{"compound": "otherwise clean silicon(001)-2×1, strained by +3.0% in-plane", "system": "reaction BH2* → BH* + H* (decomposition of an adsorbed fragment; the group's H moves to a surface Si atom that is three or more bonds from its site, and its B atom bonds to a surface Si atom that is two bonds from its site) at the two atoms of one dimer (Si-BH2 and Si-H), 2.51 nm² surface cell", "method": "r²SCAN+rVV10", "remark": "a bare dimer is flat rather than buckled in some state; its electronic state is in doubt; on this stretched face a flat dimer may be lower; the surface rearranged as it relaxed", "length of the new H-Si bond in the product [Å]": 1.49, "length of the new B-Si bond in the product [Å]": 2.00}
{"compound": "otherwise clean Si0.5Ge0.5(001)-(2×1) strained to the Si lattice constant (−2.0%)", "system": "reaction PH2* → PH* + H* (decomposition of an adsorbed fragment; the group's H moves to a surface Si atom that is two bonds from its site, and its P atom bonds to a surface Ge atom that is two bonds from its site) at the two atoms of one dimer (Si-PH2 and Si-H), 2.36 nm² surface cell", "method": "r²SCAN+rVV10", "remark": "a state with two lone dangling bonds may have a lower, spin-polarized form; one random arrangement of the alloy; the reference surface relaxed to a lower form", "length of the new H-Si bond in the product [Å]": 1.49, "length of the new P-Ge bond in the product [Å]": 2.49}
{"compound": "otherwise H-covered 4H-SiC(000-1) with bilayer steps", "system": "reaction NH2* → NH* + H* (decomposition of an adsorbed fragment; the group's H moves to a surface Si atom that is two bonds from its site) at two neighbouring atoms of a step's edge (Si-NH2 and bare Si), 2.62 nm² cell", "method": "r²SCAN+rVV10", "length of the new H-Si bond in the product [Å]": 1.50}